According to BEEF-vdW, antimony incorporated on the germanium sublattice (Sb$_{\mathrm{Ge}}$) in stannite ZnCu$_{2}$GeSe$_{4}$ (1 out of 4) has a computed electronic gap between occupied and empty levels of 0.000 eV. According to optB88-vdW, Mo$_{2}$TaCN$_{2}$(11$\bar{2}$0) surface (No. 187) (7.2-Å-thick slab) has an E$_{vac}$ − E$_{F}$ of 4.76 eV. At the HSE06 level, the (100) surface of MgCu2SiSe4 (I-42m) (14.2 Å film) shows an ionization potential of 6.48 eV. According to r2SCAN+D3(BJ), Ni substituting for Nb in 1T-NbS2 (P-3m1) (1 in 9) has a ΔE$_{sub}$ of 2.99 eV. At the HSE06 level, a neutral N interstitial in Pd3Tl2S2 (R-3m) (28-atom cell, from the pure elements) (remark: doubtful: it includes the strain energy of another functional's geometry) shows a defect formation energy of 2.83 eV. At the HSE06 level, a neutral Mg interstitial in CaMg6Y2 (P-31m) (54-atom cell, from the pure elements) (remark: doubtful: it includes the strain energy of another functional's geometry) shows a defect formation energy of 0.52 eV. At the HSE06 level, double perovskite OsScCa$_{2}$O$_{6}$(010) surface (5.6-Å-thick slab) (remark: not the ground state) shows a surface energy of 1.45 J m⁻². At the PBEsol level, ZnAu$_{3}$(11$\bar{2}$0) surface (No. 187) (4.4-Å-thick slab) shows an electronic DOS in a window of about ±0.2 eV centered on the Fermi energy of 0.357 states/eV per atom. According to B1WC, CsNaLi4Bi2 (P3m1) has a computed bandgap energy of 0.57 eV. According to r2SCAN+SOC, PdRb$_{2}$F$_{3}$Cl(110) surface (No. 38) (7.1-Å-thick slab) has a CBM depth below vacuum of 2.82 eV. According to r2SCAN+SOC, Nb3Rh (P4/mmm) has an electronic DOS in a window of about ±0.4 eV centered on the Fermi energy of 0.851 states/eV per atom. At the SevenNet-0 (machine-learned potential) level, In$_{8}$Ag$_{3}$Au (No. 221) shows an enthalpy of formation of -0.10 eV/atom. At the r2SCAN level, Sc$_{2}$SbBi(010) surface (No. 57) (3.6-Å-thick slab) shows an ionization potential of 5.12 eV. At the r2SCAN level, GaCo$_{5}$Mn$_{6}$(010) surface (No. 65) (12.0-Å-thick slab) shows a surface energy of 2.46 J m⁻². At the SevenNet-0 (machine-learned potential) level, Cs$_{2}$GeSeTe (No. 11) shows an enthalpy of formation of -0.85 eV/atom. At the PBEsol level, Ga$_{2}$MgGeN$_{4}$(100) surface (No. 121) (9.2-Å-thick slab) shows an ionization potential of 5.96 eV.